Computed values

When an extra N atom in amorphous W2N (in one cell, at the highest saddle of the easiest endless path, with nearby atoms W 1.91, W 1.92, W 2.00 Å away, without zero-point energy) is calculated with PBEsol on rescaled r²SCAN geometries (remark: not checked against measurements; the glass itself settled at a site, which makes this unsure; the glass itself settled at a saddle, which makes this unsure; exchange with the host's own atoms wasn't searched, and may be easier; for H in metallic glasses such barriers are mostly above the measured ones; a learned potential made the glass), the Ea for diffusion is 3.31 eV.
We ran r2SCAN on an O atom (bonded to 2 In and 2 Zn; 3.15 Å from the defect) at an O vacancy (charge +2; the missing O was bonded to 3 In and 1 Zn; nearest metals In at 2.4 Å, In at 2.4 Å, In at 2.5 Å, Zn at 2.5 Å and Zn at 3.2 Å) in a-InGaZnO (In:Ga:Zn = 4:1:1) (remark: such values missed their lab check; a learned potential made the glass; the sign means little, as η is near 1) and found that its C_Q(¹⁷O) is 2.97 MHz and its quadrupolar asymmetry parameter ηQ is 0.99.
We ran ωB97M-V/C-PCM//B3LYP-D4 on the aqueous cleavage of the B-N bond of B(OH)2-NHB(NH2)2 (a cluster model of boron nitride) by water (3 further explicit waters, in pure water, associative path) (remark: this method missed its lab check) and found that its Gibbs free energy barrier at 25 °C (largest rise from the reactants or any preceding minimum) is 96.0 kJ mol⁻¹ and its log10 of the pseudo-first-order Eyring rate constant per bond in s⁻¹ at 25 °C in pure water is -4.0.
When an O atom (bonded to 1 In, 1 Ga and 2 Zn at 1.87 to 2.24 Å) in low-density non-crystalline InGaZnO₄ (mass density 5.24 g/cm³) (defect-free, quenched sample 8) is calculated with r²SCAN with semicore states (remark: such values missed their lab check; a learned potential made the glass), the C_Q(¹⁷O) is -2.53 MHz.
When conversion of surface-bound cyclo[C(CH)CCCCHCH] to cyclo[C(C)CCCCHCH] by O adatoms, with OH* as co-product, on Ru(101̄5) is calculated with rev-vdW-DF2 (remark: this method missed its lab check), the activation energy relative to the separately adsorbed reactants is 1.60 eV.
When Al₂O₃ (aluminum oxide) [R3̄c] (corundum-type structure, in compression along [2-1-10], other stresses relaxed) is calculated with r2SCAN, the energy increase ΔE over the unstrained state at 0.8% compressive strain is 0.7 meV atom⁻¹, the energy increase ΔE over the unstrained state at 2% compressive strain is 4.7 meV atom⁻¹, the energy increase ΔE over the unstrained state at 4% compressive strain is 18.9 meV atom⁻¹, the energy increase ΔE over the unstrained state at 6% compressive strain is 42.8 meV atom⁻¹, the energy increase ΔE over the unstrained state at 8% compressive strain is 76.1 meV atom⁻¹ and the energy increase ΔE over the unstrained state at 10% compressive strain is 118.5 meV atom⁻¹.
We ran PBEsol ΔSCF on r²SCAN+rVV10 geometries on a C atom (in C6H18N3Sn; bonded to 3 H and N; one of 6 alike) of reacted Sn(NMe2)4 (split into C6H18N3Sn (on Si) and C2H6N (on Si)) on H-covered Si(100)-p(2×1) with all dimers doubly occupied (one H per dimer Si) (coverage 0.85 per nm²) (remark: its lab check passed, but had no case like this; other products may be lower) and found that its C 1s core-level binding energy (CLBE, from the surface's pre-adsorption vacuum level, aligned to one measured peak) is 290.05 eV.
When Al on Si's site in α-quartz SiO2 [P3221] (net spin 2 μB at charge +1 and 1 μB at charge 0) is calculated with r2SCAN (remark: one charge would lose its carrier to a band; depends on the cell's size; such barriers missed their lab check, and real ones can be far lower), the Eb,p (classical, CC diagram, q = 0 before capture) is 0.22 eV.
When the reaction Rh(EtCp)(chd)* → Rh(chd)* + (EtCp)* on Rh(211) (chd: 1,3-cyclohexadiene) is calculated with RPBE//rev-vdW-DF2 (remark: this method puts whole depositions too far uphill), the reaction energy E_rxn, non-interacting separate adsorbates is -1.93 eV.
When La/Nb co-doped tetragonal ZrO₂ (P42/nmc) with 6.25% La and 6.25% Nb on the cation sites (stress-free, one quasi-random Zr28La2Nb2O64 cell) is calculated with HSE06 (remark: the same calculation in r2SCAN+rVV10 missed its lab check), the mean static relative permittivity at constant strain is 47.4, the smallest eigenvalue of the static εr tensor at zero strain change is 21.3, the intermediate principal value of the clamped static dielectric tensor is 56.1 and the maximum principal static dielectric constant, strain-clamped is 64.9.
We ran HSE06 on r²SCAN geometries on an In atom (bonded to 5 O and 1 H; to 6 O without the defect; 2.14 Å from the defect) at an O vacancy holding one H (charge +1; as H on metal; the missing O was bonded to 3 In; nearest metals In at 1.9 Å, In at 2.3 Å, In at 2.4 Å, In at 3.4 Å and In at 4.0 Å) in amorphous In2O3 (remark: such values missed their lab check, which had only other elements; a learned potential made the glass) and found that its quadrupole coupling constant C_Q of ¹¹⁵In is -357 MHz.
We ran PBEsol on wurtzite Al0.75Sc0.25N with Zr on 6.25% of the cation sites and compensating vacancies on 2.08% of the cation sites ((0001) film at -1% biaxial strain, one quasi-random Al32Sc12Zr3N48 cell, single domain) (remark: not checked against measurements) and found that its 33 component of the piezoelectric stress tensor e is 2.68 C/m², its 31 component of the piezoelectric stress tensor e is -0.72 C/m², its 15 component of the piezoelectric stress tensor e is -0.29 C/m² and its piezoelectric modulus e31,f of a laterally clamped film is -2.36 C/m².
When gaseous ZrClBr2 (name: dibromochlorozirconium) is calculated with ωB97X-D3(BJ), the zero-point vibrational energy (ZPVE) is 0.074 eV.
When one impact of a neutral 6.8 eV Xe atom on pristine platinum (111) surface (incident at 30° from the normal, on a line that passes 0.83 Å from Pt at the top and 1.94 Å from Pt at the top, slab at 0 K, depths below the host's highest atom, negative above it) is calculated with r²SCAN molecular dynamics (remark: one trajectory, not a mean), the distance between the projectile and the closest atom at time 1.3 fs is 4.47 Å, the distance between the projectile and the closest atom at time 24 fs is 3.87 Å, the distance between the projectile and the closest atom at time 44.4 fs is 3.38 Å, the distance between the projectile and the closest atom at time 65.1 fs is 2.83 Å, the distance between the projectile and the closest atom at time 87.2 fs is 2.26 Å and the distance between the projectile and the closest atom at time 103.4 fs is 2.11 Å.
When interstitial N in 4H-SiC [P63mc] (4H polytype, neutral, 1 unpaired electron, averaged over directions) is calculated with r²SCAN + T-matrix and Boltzmann transport (remark: this method missed its lab check; leaves out scattering by the defect's spin or reorientation), the κ_lat(300 K) at a defect concentration of 1×10¹⁷ cm⁻³ is 428 W/(m·K), the phononic thermal conductivity at 300 K with 1 × 10¹⁸ defects per cubic centimeter is 422 W/(m·K), the lattice thermal conductivity (LTC) with 1 × 10^19 defects/cm^3 at T = 300 K is 374 W/(m·K), the κph (T = 300 K, N_def = 1 × 10²⁰ cm⁻³) is 235 W/(m·K) and the kL (300 K, defect conc. 1e21 cm⁻³) is 111 W/(m·K).
When an isolated pair of neutral Ni and I atoms (lowest electronic state found) is calculated with scalar-relativistic r²SCAN, the HOMO eigenvalue at an interatomic distance of 0.7 Å is -1.99 eV, the HOMO eigenvalue at an interatomic distance of 0.8 Å is -3.44 eV, the HOMO eigenvalue at an interatomic distance of 0.9 Å is -5.01 eV, the HOMO eigenvalue at an interatomic distance of 1 Å is -5.32 eV, the HOMO eigenvalue at an interatomic distance of 1.1 Å is -5.69 eV and the HOMO eigenvalue at an interatomic distance of 1.2 Å is -6.09 eV.